Calculated properties

[PBE] AlB2N3, 2D slab: ionization potential = 5.43 eV
[r2SCAN] low quartz (SiO2), (0001) face, slab thickness = 5.5 Å: ionization potential = 8.60 eV; vs lab value: SiO2 (amorphous): ionisation energy = 9.4 eV